At the r2SCAN on r2SCAN+rVV10 geometries level, a surface O atom (bonded to H and Hf, and to Ti of the adsorbate; 0.1 Å above the adsorbate-free surface's top heavy atom) beside intact adsorbed TiF4 on hydroxyl-covered monoclinic HfO<sub>2</sub>(-111) with OH densities of 2.3 nm⁻² (terminal) and 2.3 nm⁻² (bridging) (adsorption density 0.76 nm⁻²) shows an atoms-in-molecules (AIM) charge on O in the ground state of -1.25 e and a Bader charge on O in the core-hole state, including the charge of the hole of -0.81 e.